DFT results

We ran LDA on tetragonal Hf4Mn2Ir4NiPtAl4 (space group I-42m, No. 121) (remark: doubtful: it includes the strain energy of another functional's geometry) and found that its ΔE_mix vs. P-4m2 Hf2MnIr2NiAl2 and P-4m2 Hf2MnIr2PtAl2 is -0.239 meV per atom.